hybrid DFT (HSE06) run on Ge2Bi2S2Te3 [R3m] finished: computed largest E_g near the Fermi energy = 0.771 eV, computed occupied-unoccupied gap = 0.771 eV
rev-vdW-DF2 run on ZrSnSSe3 [Pm, monoclinic], nanosheet, 2 ML (remark: doubtful) finished: EA = 5.60 eV
DFT-LDA run on Pd [Fm-3m, cubic], (111) surface, 17.9 Å thick film (remark: doubtful: it includes the strain energy of another functional's geometry) finished: surface energy = 1.87 J/m2 [observed: Pd (fcc, Fm-3m): mean surface energy = 2.1 J/m²]
r2SCAN+SOC run on Pt-Ag compound Pt2Ag [P2_1/m, monoclinic], (001) surface, 8.3 Å thick film finished: DOS within ~0.2 eV of E_F = 0.991 states/eV per atom